First-principles data

Q: What does DFT-PBEsol give for K2TaNbO6 in R3m (at 6 GPa)?
A: The CBM effective mass is 0.38 m_e.

Q: What does DFT-PBE give for Ca2PbCl6 in No. 164?
A: The formation energy from the elements is -1.99 eV per atom.

Q: What does DFT-PBEsol give for CaCo4O8 in No. 166 (+2% uniaxial strain parallel to [0001])?
A: The unit-cell parameter a is 5.569 Å, the c is 16.52 Å, the D_calc is 4.536 g/cm³, the average nearest-neighbor distance is 1.909 Å, the shortest O nearest-neighbour distance is 1.855 Å and the distance from O to its farthest first-shell neighbor is 1.885 Å.

Task: estimate the DFT-PBE result for Ga2AlP3 in No. 164.
Answer: D_calc 4.239 g/cm³, average nearest-neighbor distance 2.554 Å, unit-cell parameter a 3.638 Å, c 8.864 Å and avg. NN distance at the Ga site (6 neighbors) 2.583 Å

Task: estimate the DFT-r2SCAN result for GaBNP in P3m1.
Answer: min. optical phonon freq. at Γ (imag. as negative) 173.8 1/cm

Q: What does DFT-PBE give for NiAs2O6 in No. 162?
A: The calculated energy gap is 1.14 eV.

Q: What does DFT-r2SCAN give for CdNi3Sn4O12 in Im-3?
A: The calculated band gap on the k-point mesh, which may exceed the true gap (0 if below 0.1 eV) is 0.68 eV.

Q: What does DFT (LDA) give for FeCrSiGe in No. 4 (remark: doubtful: it includes the strain energy of another functional's geometry)?
A: The formation energy from the elements is -0.22 eV per atom.